Simulation summary

α-cristobalite SiO2(101) surface with a single-silanol density of 4.9 nm⁻², reaction O-AlEt2* + NH3 → O-AlEt(NH2)* + C2H6 (co-reactant's ligand exchange; following O-H* + AlEt3 → O-AlEt2* + C2H6; the grafted Al is bonded to one O and one OH of the surface), A = 1.63 nm² per surface cell | r²SCAN+rVV10 (remark: this method missed its lab check on barriers) | transition-state energy relative to the adsorbed state 0.75 eV | TS energy vs. separated reactants -0.29 eV | reverse activation energy from the adsorbed products 0.58 eV
(110)-oriented silicon terminated with one hydrogen per topmost surface atom, reaction Si-H* + B2H6 → Si-B2H5* + H2, A = 1.25 nm² per cell | HSE06-D3(BJ)//r²SCAN+rVV10 (remark: r2SCAN+rVV10 missed its lab check on barriers; a lower path may exist) | ΔE‡ (from the adsorbed state) 1.70 eV | apparent activation energy relative to the separated reactants 1.47 eV